hydroxylated rutile-type SnO2(110) with 4.7 μ1-OH and 4.7 μ2-OH per nm², bis(ethylcyclopentadienyl)ruthenium adsorbed on a full inhibitor layer of (dimethylamino)trimethylsilane (bound by SiMe3(NMe2) + H* → SiC3H9* + C2H7N; 2.3 per nm²), 1.29 nm² supercell, gas pressure 10 Pa by transition-state theory on optB88-vdW//r²SCAN+rVV10 (remark: not checked against measurements; sensitive to the slab's thickness; with estimated vibrations) -> log10 of the equilibrium fractional coverage by the intact molecule at 250 °C, ignoring reactions -8.6
NH2-functionalized α-cristobalite SiO2(101) (4.9 groups nm⁻²), (cyclopentadienyl)tris(dimethylamido)hafnium adsorbed, surface cell area 1.63 nm² by transition-state theory on ωB97M-V//r²SCAN+rVV10 (remark: not checked against measurements; the slab has a lower form; the surface is metastable, as it has a lower form) -> Arrhenius activation energy of molecular desorption at 250 °C 0.86 eV, log10 of the rate constant for non-dissociative desorption in s⁻¹ at 150 °C 8.6, log10 of the rate constant for non-dissociative desorption in s⁻¹ at 250 °C 10.6, log10 of the rate constant for non-dissociative desorption in s⁻¹ at 350 °C 11.9, log10 of the rate constant for non-dissociative desorption in s⁻¹ at 450 °C 12.8
bare Ru(0001), H2O adsorbed on a full inhibitor layer of butanoic acid (bound by nPrCOOH → C4H7O2* + ½ H2; 6.3 per nm²), 1.57 nm² cell by RPBE//r²SCAN+rVV10 (remark: r2SCAN+rVV10 missed its lab check on layers' densities and losses; includes a rearrangement of the surface) -> non-dissociative adsorption energy (negative if bound) -0.05 eV
amorphous HfO2 with 6.7 OH per nm², tetrakis(dimethylamido)hafnium adsorbed on a full inhibitor layer of 1-hexyne (bound by BuCCH + OH* → C6H9* + H2O; 5.0 per nm²), less one molecule per cell,, 1.19 nm² cell, gas at 10 Pa by transition-state theory on ωB97M-V//r²SCAN+rVV10 (remark: not checked against measurements; one patch of a glass that a learned potential made; with estimated vibrations) -> log10 of the equilibrium fractional coverage by the intact molecule at 250 °C, ignoring reactions -6.4
bare TiN(100) slab, reaction Mo(CO)6 → Mo(CO)5* + CO* at a full inhibitor layer of pyridine (bound by pyridine → C5H4N* + ½ H2; 4.5 per nm²), less one molecule per cell,, surface cell area 1.78 nm² by rev-vdW-DF2//r²SCAN+rVV10 (remark: not checked against measurements) -> apparent barrier (transition state vs. separated reactants) 0.91 eV, increase in TS energy caused by the inhibitor, relative to the uninhibited surface, each at its best site 1.49 eV, E(adsorbed products) − E(separated reactants) 0.02 eV
a-Al2O3 surface covered with fluorine at 7.2 atoms/nm², bis(ethylcyclopentadienyl)ruthenium adsorbed on a full inhibitor layer of aniline (bound by aniline → aniline*; 0.9 per nm²), surface cell area 1.11 nm² by r²SCAN+rVV10 (remark: one patch of a glass that a learned potential made; the slab has a lower form) -> shortest distance from the molecule's H to the surface's F 2.30 Å, height of the precursor Ru atom above the topmost heavy atom of the undisturbed layer 2.3 Å, Bader charge of the adsorbate 0.02 e
bare Pt(111), reaction Ru(tmm)(CO)3 → Ru(tmm)(CO)2* + CO* (Ru(tmm)(CO)3 = tricarbonyl(trimethylenemethane)ruthenium) at a full inhibitor layer of pyridine (bound by pyridine → C5H4N* + ½ H2; 4.2 per nm²), less one molecule per cell,, 1.67 nm² cell by r²SCAN+rVV10 (remark: not checked against measurements; the inhibitors move aside, over an unknown barrier) -> E(adsorbed products) − E(separated reactants) -1.43 eV
bare Cu(111), reaction CoCp(CO)2 → Co(C5H5)(CO)* + CO* (CoCp(CO)2 = dicarbonyl(cyclopentadienyl)cobalt) at a full inhibitor layer of aniline (bound by aniline → C6H6N* + ½ H2; 5.4 per nm²), 1.48 nm² cell by optB88-vdW//r²SCAN+rVV10 (remark: not checked against measurements; a surface atom is drawn up, over an unknown barrier; from a constrained structure, not a true saddle) -> apparent barrier (transition state vs. separated reactants) 2.57 eV, activation barrier from the adsorbed state 3.10 eV, increase in TS energy caused by the inhibitor, relative to the uninhibited surface, each at its best site 3.21 eV
β-phase Si3N4 (0001) facet with areal densities [Cl] = 6.0 nm⁻² and [NH] = 6.0 nm⁻², tricarbonyl(trimethylenemethane)ruthenium adsorbed, 1.50 nm² supercell, gas pressure 10 Pa by transition-state theory on rev-vdW-DF2//r²SCAN+rVV10 (remark: not checked against measurements) -> log10 of the equilibrium fractional coverage by the intact molecule at 250 °C, ignoring reactions -10.6
bare W(110), reaction [C4H9S]* + HfCpCl3 → Cl* + [C4H9S]Hf(C5H5)Cl2 (HfCpCl3 = trichloro(cyclopentadienyl)hafnium) at a full inhibitor layer of butanethiol (bound by BuSH → C4H9S* + ½ H2; 6.1 per nm²), less one molecule per cell,, 1.48 nm² cell, gas at 10 Pa by transition-state theory on r²SCAN+rVV10 (remark: not checked against measurements; from a constrained structure, not a true saddle; the reference layer relaxed to a lower form; the separated products may be too high; with estimated vibrations) -> log10 of the net rate per site in s⁻¹ at 150 °C, ignoring competing reactions -16.1, log10 of the net rate per site in s⁻¹ at 250 °C, ignoring competing reactions -13.4, log10 of the net rate per site in s⁻¹ at 350 °C, ignoring competing reactions -11.5
Mo native oxide, modeled as a-MoO3 with 4.1 OH/nm², reaction Ru(tmm)(CO)3 → Ru(tmm)(CO)2* + CO (Ru(tmm)(CO)3 = tricarbonyl(trimethylenemethane)ruthenium) at a full inhibitor layer of aniline (bound by aniline + OH* → C6H6N* + H2O; 2.7 per nm²), 1.46 nm² supercell, gas pressure 10 Pa by transition-state theory on HSE06-D3(BJ)//r²SCAN+rVV10 (remark: not checked against measurements; a structure isn't fully relaxed; from a constrained structure, not a true saddle; one patch of a glass that a learned potential made; with estimated vibrations) -> log10 of the net rate per site in s⁻¹ at 150 °C, ignoring competing reactions -12.2, log10 of the net rate per site in s⁻¹ at 250 °C, ignoring competing reactions -9.8, log10 of the net rate per site in s⁻¹ at 350 °C, ignoring competing reactions -8.2
bare Mo(110), reaction [C4H9O3P]H* + MoF6 → [C4H9O3P]MoF5* + HF at a full inhibitor layer of butylphosphonic acid (bound by BuPO3H2 → PC4H10O3* + ½ H2; 5.9 per nm²), 1.54 nm² cell, gas at 10 Pa by transition-state theory on r²SCAN+rVV10 (remark: not checked against measurements; each molecule is taken to wait as the bound ion; from a constrained structure, not a true saddle; its electronic state is in doubt; the adsorbed precursor is ionized, so this holds only at about one per cell; the final products' energy is unknown; with estimated vibrations) -> log10 of the net rate per site in s⁻¹ at 250 °C, ignoring competing reactions -29.0, log10 of the net rate per site in s⁻¹ at 400 °C, ignoring competing reactions -20.7, log10 of the net rate per site in s⁻¹ at 550 °C, ignoring competing reactions -16.7
hexagonal-phase La2O3(0001) hydroxylated to 10.0 OH groups/nm², reaction O-H* + RuO4 → O-RuO3(OH)*, 1.20 nm² supercell, gas pressure 10 Pa by transition-state theory on optB88-vdW//r²SCAN+rVV10 (remark: r2SCAN+rVV10 missed its lab check on sticking probabilities; an electron probably moves on adsorption; its electronic state is in doubt; the slab has a lower form; the surface has many forms, and lower ones may exist; with estimated vibrations) -> log10 of the forward rate constant from the adsorbed state (s⁻¹) at 250 °C 7.5
Co(0001) (clean surface), bis(acetylacetonato)dicarbonylruthenium adsorbed, surface cell area 1.47 nm² by transition-state theory on rev-vdW-DF2//r²SCAN+rVV10 (remark: this method missed its lab check on desorption; crowded by its periodic images; the adsorbed molecule has a nearly broken bond) -> Arrhenius activation energy of molecular desorption at 250 °C 1.88 eV, log10 of the rate constant for non-dissociative desorption in s⁻¹ at 150 °C -0.8, log10 of the rate constant for non-dissociative desorption in s⁻¹ at 250 °C 3.6, log10 of the rate constant for non-dissociative desorption in s⁻¹ at 350 °C 6.4, log10 of the rate constant for non-dissociative desorption in s⁻¹ at 450 °C 8.5